DFT results

Al substituting on the Mo site at the (211) twin interface in C11b-type MoSi₂, one solute atom per 0.85 nm² by r2SCAN meta-GGA (remark: not checked against measurements) => E_seg,min (from a substitutional site in bulk MoSi₂, negative if bound) -1.69 eV